Computed values

hexagonal cadmium sulphide, +6.75% [11-20]/[0001] shear strain | HSE06@PBE | calculated E_g: 1.86 eV; vs experiment: unstrained CdS (greenockite, P63mc): band gap 2.4 eV